an extra Nb atom in amorphous Ti47N33O20, relaxed from the largest voids, mean over sites; PBEsol on r2SCAN geometries (remark: not checked against measurements; a learned potential made the glass; the glass settled further at some sites); insertion energy relative to bulk Nb -0.03 eV
C in Fd-3m, Be on C's site next to Mg on C's site, charge 0, spin 1, about C3v symmetry, nucleus: Mg with 1 Be at 1.90 Å and 6 C at 2.00 to 2.18 Å, part of the defect, 2.0 Å from the atom with the most spin; DD-PBE0 on HSE06 geometries; e²qQ/h for ²⁵Mg -16.8 MHz; N↑ − N↓ in the atom's Voronoi cell 0.096 electrons
Si3Ti5 in P63/mcm, #193, Cd substitutional on Ti, most favorable crystallographically distinct site; optB86b-vdW on r2SCAN geometries (remark: not checked against measurements); Cd impurity formation energy, referenced to bulk Cd and bulk Ti 1.85 eV
wet-chemical oxidation of the Si-Si bond in the SiGe model cluster Si(OH)3-Si(GeH3)3 by aqueous peracetic acid, explicit solvation by 3 extra waters, 1 molar etchant, oxidation in more than one elementary step; ωB97M-V/SMD//B3LYP-D4 (remark: this method missed its lab check); largest free energy barrier at 25 °C measured from the reactants or any preceding minimum 71.5 kJ mol⁻¹; log10 of the Eyring rate constant per bond (s⁻¹) at 25 °C and 1 M etchant 0.3; dilute-limit log k at 25 °C (k = second-order Eyring rate constant per bond in M⁻¹ s⁻¹) 0.3
SiO2(101) (α-cristobalite, 4.9 single silanols/nm²), band of the O-C stretch of CH3 bonded to O (one mode per cell) at the reacting site after the step O-H* + Hf(MeCp)2Me(OMe) → O-Hf(MeCp)Me(OMe)* + MeCpH, cell area 1.6 nm²; rev-vdW-DF2 (remark: the product may have lower forms); mean length of the bonds involved in the stretch 1.420 Å
reaction Ir(MeCp)(chd)* → Ir(cyclo[CH2CHCHCHCHCH])(MeCp)* + H* on Ir(211) precovered with 7.7 O per nm², 1.82 nm² cell, chd: 1,3-cyclohexadiene; optB88-vdW//rev-vdW-DF2 (remark: the same calculation in rev-vdW-DF2 missed its lab check on clean surfaces' barriers; the barrier may be far too high, as the path may not begin at the reactant's lowest pose; it binds differently on the clean surface; the clean surface's value is doubtful); ΔE_TS relative to the clean surface (gas-phase reference for both) 2.76 eV
reaction MoO2(acac)2* + H* → MoO2(acac)* + Hacac* on Mo(110) precovered with 4.6 H per nm², 1.75 nm² cell, Hacac: acetylacetone (enol), acac: acetylacetonate; harmonic transition-state theory on r2SCAN+rVV10//rev-vdW-DF2 (remark: the same calculation in rev-vdW-DF2 missed its lab check on clean surfaces' barriers; an adsorbed state may be short-lived; the barrier may be too high, as the path starts above the reactants' lowest state; the barrier may be too low, as DFT didn't follow the whole path; a lower path may have been missed; only an estimate, as no saddle converged; may be too fast, as any rise to the separated fragments isn't counted); log10(k_f/s⁻¹) at 200 °C, per site at unit coverages -9.5; log10(k_f/s⁻¹) at 300 °C, per site at unit coverages -5.4; log10(k_f/s⁻¹) at 400 °C, per site at unit coverages -2.5
hydroxylated monoclinic ZrO2(-111), with 2.3 terminal OH, 2.3 bridging OH and 2.3 H2O per nm², etch step HBr(g) → Br (on 1 Zr) + H (on 1 O) (HBr splitting its H-Br bond, starting over Zr and O), 1.33 nm² cell; r2SCAN+rVV10; vibrational zero-point correction to ΔE‡ with respect to the pre-reaction adsorption complex -0.01 eV; zero-point energy correction to the TS energy with respect to the isolated reactants 0.03 eV; vibrational zero-point correction to ΔE_ads of the unreacted molecule 0.04 eV; zero-point term in the energy of reaction, referenced to the separated reactants 0.15 eV
[Bi(NH2OH)2(H2O)6]3+ cation in aqueous media, dodecahedral, singlet, ligand bound by 2 O on N, protonated at amine N ×2; ligand, in any protonation state: hydroxylamine; B3LYP-D4/C-PCM with 12 explicit outer waters; mean bond length from Bi to the ligand's O on N 2.276 Å; average Bi–O_w bond distance 2.648 Å; hydrogen-bond number N_HB (donor: solute, acceptor: outer waters) 14; count of accepted hydrogen bonds from outer-sphere water 2
surface-hydroxylated m-HfO2(-111) (2.3 OH_t and 2.3 OH_br per nm²), N atom (bonded to 2 C and Ta; one of 5 alike) of intact adsorbed Ta(NMe2)5, areal coverage of 0.76 per square nanometer; r2SCAN ΔSCF on r2SCAN+rVV10 geometries (remark: not checked against measurements; at best metastable, as a reacted form is lower); core-level N 1s binding-energy shift relative to N bonded to 2 C and Ta in gaseous Ta(NMe2)5, a mean over 5 such atoms -0.73 eV; initial-state N 1s chemical shift relative to N bonded to 2 C and Ta in gaseous PDMAT, averaged over 5 such sites 0.25 eV; ΔE_FS, final-state part of the N 1s CLS referenced to N bound to 2 C and Ta in gaseous Ta(N(CH3)2)5, mean of 5 such atoms -0.98 eV
the reaction CH3OH* → CH3O* + H* on Ru(0001) precovered with 1.3 hfac per nm², 1.59 nm² cell, hfac: hexafluoroacetylacetonate; r2SCAN+rVV10//rev-vdW-DF2 (remark: the same calculation in rev-vdW-DF2 missed its lab check on clean surfaces' barriers; the barrier may be too high, as the path starts above the reactants' lowest state); activation energy from the adsorbed reactant 1.28 eV; reverse reaction barrier with respect to separately adsorbed products 1.76 eV
ordered Hf0.5Zr0.5O2 in Pc, #7, Ga substitutional on Hf paired with a Ga substitutional on Hf, polar orthorhombic phase, Hf and Zr in alternate (001) planes, charge -1, spin 1/2, about C1 symmetry, nucleus: O with 1 Ga at 1.90 Å, 1 Zr at 2.16 Å and 1 Hf at 2.23 Å, 2.88 Å from the atom with the most spin; HSE (remark: this charge is never the stable one); local p-channel spin population (PAW-sphere projection) 0.024 electrons